{"compound": "VPdSi", "space_group": "Pnma, orthorhombic", "method": "GGA-PBEsol", "maximum local magnetic moment [μ_B]": 0.80, "volume magnetization μ0M [T]": 0.00, "unsigned degree of spin polarisation at EF [%]": 0.00, "energy of the lowest non-ferromagnetic order relative to the ferromagnetic state [meV per magnetic atom]": -7}
{"compound": "SrCu4O3", "space_group": "Pmmm, orthorhombic", "method": "r²SCAN", "ΔEf [eV atom⁻¹]": -1.1}
{"compound": "Be3Al2C3", "space_group": "R-3m, rhombohedral", "method": "derived from diffusion Monte Carlo on cohesion (with LDA's fixed nodes) and from the RPA on formation and cohesion (on r2SCAN's orbitals)", "cohesive energy missed by the RPA [eV atom⁻¹]": 0.25}
{"compound": "Y2AlGe2", "space_group": "Immm", "method": "r²SCAN", "density ρ [g cm⁻³]": 5.45, "energy relative to the most stable decomposition products [meV atom⁻¹]": 5, "cohesive energy [eV atom⁻¹]": 4.74, "electronic DOS g(EF) [per eV per atom]": 0.51}